The reaction Si-H* + SiHCl3 → Si-Cl* + SiH2Cl2 (ligand's swap with surface hydrogen) on H-terminated Si(100)-(2×1) with one H per dimer atom (1.18 nm² supercell) was studied in r2SCAN+rVV10, where its change in the cell's outward dipole (at the transition state, from the surface before the step) equals -0.28 e Å, its Hirshfeld charge of the reacting H atom (at the transition state) equals -0.09 e, its Hirshfeld charge of the reacting Cl atom (at the transition state) equals -0.09 e and its change in the cell's outward dipole (after the step, with any gaseous product gone, from the surface before the step) equals -0.13 e Å.